First-principles data

| compound | case | theory | remark | result |
|---|---|---|---|---|
| bare monoclinic HfO2(001) | O atom (bonded to C and Si, and to Hf of the surface) of intact adsorbed Si(OEt)4, coverage 0.95 per nm² | r²SCAN ΔSCF on r²SCAN+rVV10 geometries | its lab check passed, but had no case like this; the surface is metastable, as it has a lower form; partly dissociated, with a bond stretched by over 18%; at best metastable, as a reacted form is lower | core-level O 1s binding energy (from the vacuum level of the adsorbate-free surface, calibrated to one measured line) 538.00 eV; core-level O 1s binding-energy shift (relative to the substrate's own line) 1.95 eV; initial-state part of the O 1s shift (relative to the substrate's own line) 1.14 eV; final-state (screening) part of the O 1s shift (relative to the substrate's own line) 0.81 eV |
| OH-terminated α-cristobalite SiO2(101) bearing 4.9 single Si–OH groups per square nanometer | O atom (in Cl2HO3Si; bonded to 2 O) of the adsorbed product of the step O-SiHCl2* + O3 → O-SiCl2(OOOH)* (earlier: SiHCl3 binds at O-H and loses Cl as HCl), at a coverage of 0.61/nm² | r²SCAN ΔSCF on r²SCAN+rVV10 geometries | its lab check passed, but had no case like this; the product may have lower forms; less sure, as electrons probably drifted into a level that the hole pulls down | core-level O 1s binding energy (from the vacuum level of the adsorbate-free surface, calibrated to one measured line) 541.13 eV; core-level O 1s binding-energy shift (relative to the substrate's own line) 3.16 eV; final-state (screening) part of the O 1s shift (relative to the substrate's own line) -0.24 eV |
| bare α-Al2O3(0001) | surface O atom (bonded to 3 Al, and to Ti of the adsorbate; 0.1 Å below the adsorbate-free surface's top heavy atom; O-Al 1.83 to 2.07 Å, O-adsorbate Ti 1.97 Å; one of 2 alike) beside intact adsorbed TiBr4, coverage 0.73 per nm² | HSE06 ΔSCF on r²SCAN+rVV10 geometries | its lab check passed, but had no case like this; partly dissociated, with a bond stretched by over 18% | core-level O 1s binding energy (from the vacuum level of the adsorbate-free surface, calibrated to one measured line) 536.30 eV; core-level O 1s binding-energy shift (relative to the substrate's own line) 1.07 eV |